crystal	case	theory	remark	energy of the transition state relative to the neutral site alone and H2 in the gas [eV]
near-interface oxygen vacancy in a-Al2O3/a-SiO2	5.2 Å into the amorphous Al2O3 from interface 1, total charge 0, reaction: among the atoms of the O vacancy + H2, a step that breaks Al-O, Al-H, Al-H, Al-O, Al-H and Al-O and forms Al-O, Al-O, Al-O and Al-H	RPBE	one path at one site in one model; a more direct path may be much lower; more than one step, with one saddle converged; not checked against measurements	0.01
O vacancy near the o-HfO2(100)/a-SiO2 interface	1.8 Å into the orthorhombic HfO2 from interface 1, total charge 0, reaction: the O vacancy + H2 → 2 H on its cations	r²SCAN+rVV10	one path at one site in one model; an end point may not be fully relaxed; more than one step, with one saddle converged; not checked against measurements	0.32
near-interface oxygen vacancy in a-ZrO2/a-Al2O3	0.6 Å into the amorphous ZrO2 from interface 1, total charge 0, reaction: the O vacancy + H2 → 2 H on its cations	HISS	one path at one site in one model; the H2 is bound to the site; an end point may not be fully relaxed; more than one step, with one saddle converged; not checked against measurements	0.56